Simulation summary

[PBEsol] Sr2Mg2SiGe (space group P4mm), neutral Si vacancy, 24-atom cell, from the pure elements: E_f = 2.17 eV
[r2SCAN+D3(BJ)-ATM] S (space group P3_2, #145), Mg on a lattice site (site 1 of 2), on 1 of 27 sublattice sites: substitutional energy = -1.29 eV
[r²SCAN] Fe2GePY (space group I4mm, #107): lattice constant a = 3.899 angstrom, c = 9.656 angstrom
[HSE12+SOC] ordered Ta0.5Nb0.5Ge2 (space group C2/m, #12), (110) slab, film 9.4 angstroms in thickness: DOS within ~0.2 eV of EF = 0.378 states/eV per atom
[HSE06] HfN6Ta3 (space group P2_1/m, #11), C substitutional on N (site 6 of 6), on 1 of 24 sublattice sites: DOS within ~0.4 eV of EF = 0.100 states/eV per atom
[PBEsol] In8P5Sb3 (space group P1), As substituting for Sb (site 1 of 3), 1 in 6 (remark: doubtful: it relaxed to a cell whose proportions differ from the given one's by over 8%): substitutional energy = -0.37 eV
[r²SCAN] MoNiAl10 (space group R-3), Fe substituting for Ni, 1 in 4: substitutional energy = 0.16 eV
[r²SCAN] wolframite-type MoNiO4 (space group P2/c, #13), Hf substitutional on Ni, on 1 of 4 sublattice sites (remark: not the ground state): lattice constant a = 4.670 angstrom, cell length b = 5.653 angstrom, c = 4.935 angstrom, doped-site bond distance d_avg, averaged over the 6 nearest neighbours = 2.073 angstrom, relative variation of the volume per atom = 3.521 %
[SevenNet-0 (machine-learned potential)] ZnGaSnSb3 (space group Imm2): GH = 10.11 GPa, polycrystalline Young's modulus (Hill) = 28.02 GPa, Hill-averaged Poisson ratio = 0.386, longitudinal sound speed in the polycrystalline material = 3.189 km/s, transverse acoustic velocity vT in polycrystalline form = 1.374 km/s, elastic-constant Debye temperature TD = 145.6 K
[r2SCAN+SOC] PtPd5 (space group P-6m2), (11-20) surface, 8.2 Å film (remark: doubtful: it includes the strain energy of another functional's geometry): γ_surf = 1.83 J/m²
[optB88-vdW] Mo2Nb3W (space group Cm, #8), (010) slab, film 4.8 angstroms in thickness: electron work function = 3.79 eV
[PBEsol] Al2HgPt5 (space group Cmmm, #65): average volume per atom = 15.2 A^3/atom